Simulation summary

crystal & system & functional & remark & d$_{max}$(Si-H) within the adsorbate [Å] & internal Si-Si bond length of the adsorbate [Å] \\
\hline
Si2H6 adsorbed on Si-terminated CoSi2(111) precovered with 9.9 Cl per nm² & 1.12 nm² cell & rev-vdW-DF2 & the surface itself rearranges; the layer has a lower arrangement that the search missed; may include a further rebuilding of the surface & 1.50 & 2.34 \\
Si2H6 adsorbed on Si-terminated C54-TiSi2(111) precovered with 3.9 (Cp) per nm² & slab area 1.82 × 10⁻¹⁴ cm² per cell & rev-vdW-DF2 & the layer has a lower arrangement that the search missed & 1.50 & 2.35 \\